DFT results

| Crystal | Space group | Case | Functional | Remark | Result |
|---|---|---|---|---|---|
| In<sub>6</sub>P<sub>5</sub>As | P-4m2, no. 115 | - | DFT-PBEsol | - | harmonic mean of the directional hole effective masses 0.089 m0; shear modulus (VRH average) 31.28 GPa; VRH Young's modulus 80.86 GPa; elastic stiffness c11 113.8 GPa; elastic stiffness c12 29.85 GPa |
| Nb<sub>2</sub>SrBaO<sub>6</sub> | Fm-3m, no. 225 | - | DFT-HSE06 | - | atomic volume 13 Å^3/atom |
| KBaSeBr | P4/mmm | on the lattice of KBaSeCl | M06-2X | - | calculated band gap 5.2 eV |
| sodium auride | Fm-3m, no. 225 | - | LC-ωPBE | - | atomic volume 27 Å^3/atom |
| ZrSiC<sub>2</sub> | P6<sub>3</sub>mc, no. 186 | -2.25% biaxial strain in the (0001) plane | DFT-HSE06 | - | calculated smallest direct gap 1.503 eV; elastic strain energy 15.25 meV per atom; mean biaxial stress (tension positive) -8.419 GPa |
| InAuZr | P6<sub>3</sub>mc, no. 186 | - | DFT-r2SCAN | - | atomic volume 21 Å^3/atom |
| K2PdC2 | P-3m1 | - | PET-MAD-S 1.6+D3(BJ) (machine-learned potential) | - | atomic volume 23 Å^3/atom |
| AlAuS<sub>2</sub> | Pccm, no. 49 | - | optB88-vdW | - | calculated band gap 1.4 eV |
| ordered Cs0.5KRb0.5AuP | Pm | (001) plane strained biaxially by -2% | DD-RSH-CAM | - | calculated smallest direct gap 1.896 eV |
| paramontroseite vanadium dioxide | - | +1% biaxial strain in the (001) plane | DFT-PBEsol | - | average DOS within approximately ±0.4 eV of the Fermi level 0.533 states/eV per atom; spin polarization near the Fermi level 87.90 %; maximum local spin moment 0.847 Bohr magnetons; elastic strain energy 1.454 meV per atom; mean biaxial stress (tension positive) 2.092 GPa |
| TlSrBaRbI<sub>6</sub> | R3, no. 146 | - | DFT-r2SCAN | - | formation enthalpy -1.8 eV per atom |
| Al<sub>2</sub>In<sub>3</sub>P<sub>2</sub>As<sub>3</sub> | Imm2, no. 44 | +4.5% shear strain between [100] and [001] | DFT-PBEsol | - | calculated smallest direct gap 0.580 eV |
| Cu2ZnSiS2Se2 | Fmm2 | -1% biaxial strain in the (001) plane | DFT-HSE06 | - | atomic volume 20 Å^3/atom |
| RbCsH<sub>4</sub>N<sub>2</sub> | Pm, no. 6 | - | PET-OMAD-S (machine-learned potential) | without LO-TO splitting | top zone-centre optical mode 3330 cm^-1 |
| yttrium(III) selenide | R-3c, no. 167 | - | DFT-HSE06 | - | formation enthalpy -2.1 eV per atom |
| AuCrHf<sub>2</sub>C | P4/mmm, no. 123 | at 4 GPa | SevenNet-0 (machine-learned potential) | - | atomic volume 15 Å^3/atom |